As measured, HfTiO4 (Pbcn) has a density of 7.21 g/cm³. With PBEsol, we obtain for HfTiO4 in P4/nbm a mass density of 7.859 g cm⁻³, a ⟨dNN⟩ of 1.916 Å, a lattice parameter a of 5.028 Å, a cell length c of 4.854 Å and an average bond length from Ti to its 8 closest atoms of 2.181 Å.
Calculations on rhombohedral Na2Li2TaNb3O12 in R3 with PBEsol yield a mass density of 5.218 g cm⁻³, a ⟨dNN⟩ of 1.967 Å, a lattice parameter a of 5.335 Å, a cell length c of 27.56 Å, an average bond length from Ta to its 6 closest atoms of 1.996 Å and an average bond length from Nb to its 6 closest atoms of 1.993 Å.
Calculations on triclinic Ga3PN2 in P-1 with PBEsol yield a mass density of 5.222 g cm⁻³, a ⟨dNN⟩ of 1.837 Å, a lattice parameter a of 5.839 Å, a cell length b of 5.848 Å, a cell length c of 6.064 Å and an average bond length from P to its 4 closest atoms of 2.196 Å.
With PBEsol, we obtain for triclinic Pd3PtSe4S4 in P-1 a mass density of 6.567 g cm⁻³, a ⟨dNN⟩ of 2.293 Å, a lattice parameter a of 5.563 Å, a cell length b of 5.690 Å, a cell length c of 7.660 Å and an average bond length from Pd to its 4 closest atoms of 2.398 Å.